When NiCr2SnO6 (R3) (+1.5% biaxial strain in the (11-20) plane, other dimensions held) is calculated with DFT (r2SCAN), the mean distance to the nearest neighbour is 2.006 Å, the shortest distance from Sn to its first shell of neighbours is 2.040 Å and the longest distance from Sn to its first shell of neighbours is 2.152 Å.
When ZrGaMg2 (I4/mmm, #139) is calculated with DFT (r2SCAN), the calculated band gap is 0.0 eV.
When TiNbMoAl2 (P-1, #2) is calculated with DFT (r2SCAN), the density of states within about 0.2 eV of the Fermi level is 0.706 states/eV per atom.
We ran DFT-PBEsol on Ag2Al2S3Te (C2) (+1.6% uniaxial strain along [001], other dimensions held) and found that its electron effective mass is 0.18 m_e.
When SrCaPdNiAs4 (P1, #1) (+1% uniaxial strain along [100]) is calculated with MACE-MPA-0 (machine-learned potential), the volume is 21 Å³/atom.
We ran TPSSh on CrSeBr (C2/m, #12) and found that its magnetic moment is 1.0 μB/atom.
When Ag4Cu3Al (I4/mmm, #139) (+2.4% uniaxial strain along [001]) is calculated with SevenNet-0 (machine-learned potential), the energy relative to the unstrained cell is 0.990 meV/atom and the uniaxial stress, positive in tension is 0.904 GPa.
When ScP (P-6m2, #187) is calculated with hybrid DFT (HSE06), the density of states within about 0.2 eV of the Fermi level is 0.056 states/eV per atom.
We ran hybrid DFT (HSE06) on Cu2CdSiS2Se2 (C2, #5) (+0.75% shear strain between [100] and [010]) and found that its electron effective mass is 0.18 m_e.
When CFN (Pmmn) is calculated with r2SCAN-L, the hole mass (harmonic mean over directions) is 2.664 m_e.
We ran hybrid DFT (HSE06) on YSn3 (Cmcm, #63) (at 2 GPa) and found that its density of states within about 0.2 eV of the Fermi level is 0.313 states/eV per atom, its shear modulus (Hill average) is 41.14 GPa, its Young's modulus (Hill average) is 103.5 GPa, its Poisson's ratio (Hill average) is 0.258, its longitudinal speed of sound in a polycrystal is 4.187 km/s and its transverse speed of sound in a polycrystal is 2.393 km/s.
When Pb4SnSe2Te3 (R3m, #160) is calculated with MACE-MPA-0 (machine-learned potential), the elastic constant C44 is 30.66 GPa, the Poisson's ratio (Hill average) is 0.279, the longitudinal speed of sound in a polycrystal is 2.982 km/s, the transverse speed of sound in a polycrystal is 1.651 km/s and the elastic Debye temperature is 171.2 K.